DD-r²SCANH predicts that the point defect P_N (3-fold site) in zirconium(IV) nitride (space group R-3m) (1 of 28 replaced) has a calculated maximum bandgap in the neighbourhood of the Fermi energy of 1.938 eV and a calculated E_LUMO − E_HOMO of 1.938 eV. In the lab, undoped Zr3N4 (cubic (c-Zr3N4), I-43d) shows a band gap of 1.6 eV. r²SCAN+rVV10 gives Cd5S4Te (100) (space group I-4m2) (4.2 Å thin film) a surface energy σ of 0.45 J/m^2.